Within r2SCAN+U, In2V2O7 (Fd-3m) is found to have a lowest optical phonon frequency of -89 1/cm. Within r2SCAN+U, CuNiMnO4 (Imma) is found to have a frequency of the lowest Γ-point optical mode of 89 1/cm. HgZn2Se3 (Imm2) (temperature: 600, bands: hse06, carriers: electrons, doping: 19) was studied in strained cells' levels (r2SCAN, without spin-orbit coupling), where its CBM deformation potential E_def equals 5.5 eV. Within PBEsol, from the optical spectrum, Ca2Au3Ga2 (Cmcm) (wavelength: 555, thickness: 200) is found to have a plasma frequency ωp of the free electrons of 3.96 eV. Sr3Al2O6 (I4/mmm) (element: O) was studied in r²SCAN, where its average O 1s screening shift equals 2.07 eV. Within an independent-particle absorption spectrum (r2SCAN+rVV10, shifted to HSE06's gap), Li2BeSiS4 (Pc) is found to have a theoretical blueshift of the optical absorption onset from the electronic band gap of 0.39 eV, a birefringence at 589 nm of 0.016 and an index of refraction at 589 nm of 2.17. Fe2BiO (I41/amd) was studied in r²SCAN, where its atomic volume equals 17.7 Å3/atom. Within HSE, Ga3BO6 (Pnma) is found to have a theoretical band gap of 4.92 eV.